First-principles data

Compound & Symmetry & Case & Functional & Remark & Result \\
\hline
GdPd$_{3}$(111) & Pm$\bar{3}$m & thickness t = 4.7 Å & MACE-MPA-0 (machine-learned potential) & - & surface energy σ 1.21 J m⁻² \\
fluorite-type LuH$_{2}$(110) & Fm$\bar{3}$m & thickness t = 5.3 Å & DFT (PBE) & - & work function 2.12 eV \\
In$_{5}$P$_{2}$AsSb$_{2}$(11$\bar{2}$0) & R3m & thickness t = 8.7 Å & DFT (r2SCAN) & - & surface energy σ 0.46 J m⁻² \\
monoclinic Ga$_{2}$O$_{3}$(001) & - & thickness t = 16.9 Å & DFT (r2SCAN) & - & mean nearest-neighbour distance 1.847 angstrom; extent of the slab's atomic coordinates along the surface normal 15.97 angstrom; shortest interatomic distance 1.785 angstrom \\
LaSiGeNbO$_{8}$ & I$\bar{4}$m2 & - & DFT-LDA & - & direction-averaged hole mass m$_{h}$ (harmonic mean) 1.181 m_0; Voigt–Reuss–Hill shear modulus 73.74 GPa; E$_{VRH}$ 197.0 GPa; c$_{11}$ 368.6 GPa; c$_{12}$ 64.85 GPa; c$_{13}$ 137.4 GPa \\
Na$_{3}$AsP$_{2}$H$_{18}$ & P$\bar{3}$m1 & - & PET-OMat-S (machine-learned potential) & - & mean atomic volume 9.3 Å³ per atom \\
K$_{2}$Na$_{4}$MnCl$_{8}$ & I4/mmm & - & DFT (PBEsol) & - & v$_{L}$ (polycrystal) 3.983 km/s; transverse sound velocity v$_{t}$ of the polycrystalline aggregate 2.200 km/s; elastic Debye temperature θ$_{D}$ 245.5 K \\
TiCrSb$_{2}$ & P$\bar{3}$m1 & - & PW91 & doubtful & electronic density of states near the Fermi level (within about 0.2 eV) 0.518 states/eV per atom; near-E$_{F}$ spin polarization -3.72 % \\